Calculated properties

Within transition-state theory on HSE06-D3(BJ)//r²SCAN+rVV10, the reaction O-H* + Ru(PhEt)(Et-chd) → O-Ru(PhEt)(Et-chd·H)* (Ru(PhEt)(Et-chd) = (1-ethyl-1,4-cyclohexadiene)(ethylbenzene)ruthenium) on SiOCH model surface of methylated a-SiO₂ (2.8 Si-CH₃/nm², 1.4 OH/nm²) (surface cell area 1.45 nm², p = 10 Pa) (remark: r2SCAN+rVV10 missed its lab check on sticking probabilities; a lower path may exist; one patch of a glass that a learned potential made; the slab may have a lower form; with estimated vibrations) is found to have a log10 of the rate constant from the adsorbed state in s⁻¹ at 250 °C of -1.9.